First-principles data

Within HSE06, the vacancy–vacancy complex (v_As–v_Ga) in zinc-blende GaAs (charge +1, spin 1/2, about Cs symmetry, nucleus: Ga with 4 As at 2.45 to 2.47 Å, 2.45 Å from the atom with the most spin) (remark: sensitive to the k-mesh; the isotropic part lacks core polarization) is found to have an isotropic ⁶⁹Ga hyperfine coupling a of -53.3 MHz and an axial ⁶⁹Ga hyperfine coupling b (A∥ = a + 2b) of 2.93 MHz. The Ge–vacancy complex (Ge_Ga–v_Ga) in monoclinic Ga2O3 (charge -1, spin 1/2, on the Ga site with 4 O at a mean 1.84 Å and the Ga site with 4 O at a mean 1.84 Å, about Cs symmetry, nucleus: Ga with 6 O at 1.91 to 2.05 Å, 2.05 Å from the atom with the most spin, mean of 2 alike) was studied in HSE06 (remark: this charge is never the stable one; the isotropic part lacks core polarization), where its isotropic ⁶⁹Ga hyperfine coupling a equals -84.5 MHz and its axial ⁶⁹Ga hyperfine coupling b (A∥ = a + 2b) equals 1.30 MHz. Fe on Ga's site next to a vacancy of N in wurtzite GaN [P63mc] (charge +2, spin 2, about Cs symmetry, nucleus: Ga with 4 N at 1.93 to 1.96 Å, 3.21 Å from the atom with the most spin, mean of 2 alike) was studied in DD-PBE0 on HSE06 geometries (remark: the isotropic part lacks core polarization), where its isotropic ⁶⁹Ga hyperfine coupling a equals 15.1 MHz and its axial ⁶⁹Ga hyperfine coupling b (A∥ = a + 2b) equals 1.38 MHz. Within r2SCAN on HSE06 geometries, a substitutional Re impurity at the Ga site (Re_Ga) in InGaZnO4 [P2/m] (Ga and Zn ordered in rows, charge +3, spin 1/2, about Cs symmetry, nucleus: Ga with 4 O at 1.84 to 1.93 Å, 3.29 Å from the atom with the most spin) (remark: the isotropic part lacks core polarization; in a test radical the isotropic part was over 25% off the all-electron value) is found to have an isotropic ⁶⁹Ga hyperfine coupling a of 94.3 MHz and an axial ⁶⁹Ga hyperfine coupling b (A∥ = a + 2b) of 3.69 MHz. Within DD-PBE0 on HSE06 geometries, a vacancy of Ga in zinc-blende GaP [F-43m] (charge -1, spin 1, about C3v symmetry, nucleus: Ga with 4 P at 2.33 to 2.39 Å, 4.44 Å from the atom with the most spin, mean of 3 alike) (remark: rough, as it's sensitive to the k-mesh; the isotropic part lacks core polarization) is found to have an isotropic ⁶⁹Ga hyperfine coupling a of 5.26 MHz and an axial ⁶⁹Ga hyperfine coupling b (A∥ = a + 2b) of 1.11 MHz.